NaLi3Sn2O6 (No. 1) by PBEsol => mean electronic relative permittivity 3.330, long-wavelength refractive index (mean over directions) 1.825
In2GaAl2N5 (No. 119) by HSE06 => calculated band gap 2.18 eV
In2Al2P3Sb (No. 160) by r2SCAN => volume 25.2 Å³ per atom
LaNi2In2B (No. 123) by vdW-DF-cx => density of states within about 0.2 eV of the Fermi level 0.654 states/eV per atom
TaNb3Se2 (No. 99), +3% biaxial strain in the (001) plane, other dimensions held by r2SCAN+D3(BJ) => lowest optical phonon at the zone centre (negative if imaginary) 46.71 cm⁻¹
In5NP4 (No. 160) by PBEsol => bulk modulus 72 GPa
CdPb2S3 (No. 71), +0.8% biaxial strain in the (001) plane by SevenNet-l3i5 (machine-learned potential) => volume 25.2 Å³ per atom
Ti2InC MAX phase, -1.5% uniaxial strain along [0001] by r2SCAN => density of states within about 0.2 eV of the Fermi level 0.291 states/eV per atom, energy relative to the unstrained cell 2.719 meV/atom, uniaxial stress, positive in tension -3.868 GPa
Ga2AsSb (Cm), +3% uniaxial strain along [100], other dimensions held by r2SCAN => lowest optical phonon at the zone centre (negative if imaginary) 53.02 cm⁻¹
MgHg2SeTe2 (No. 156) by PBEsol => bulk modulus 42 GPa
KSrBiBr6 (No. 149) by PET-OMAD-S (machine-learned potential) (remark: without LO-TO splitting) => highest zone-center phonon 156 cm⁻¹
TiAuCuZn (No. 216) by r2SCAN => formation energy -0.28 eV per atom
Ag2ZnSiSe3S (No. 1) by PBEsol => bulk modulus 48 GPa
SrCaPt3Zn (R3m), at 20 GPa by r2SCAN => density of states within about 0.2 eV of the Fermi level 0.236 states/eV per atom
Ta3Nb4 (No. 139), -2.4% biaxial strain in the (001) plane by PBEsol => lowest optical phonon at the zone centre (negative if imaginary) 42.80 cm⁻¹
cubic Laves phase NbCr2, +2.4% uniaxial strain along [110] by r2SCAN => density of states within about 0.2 eV of the Fermi level 0.984 states/eV per atom, energy relative to the unstrained cell 4.457 meV/atom, uniaxial stress, positive in tension 4.431 GPa